First-principles data

WMoN$_{2}$ (space group P6$_{3}$/mmc), C$_\text{N}$ defect, 1 in 16 | PBE | energy of substitution: -0.1 eV
PdNiSi$_{2}$ (space group Pmn2$_{1}$), (010) face, 5.4 Å film | vdW-DF | electron work function: 4.9 eV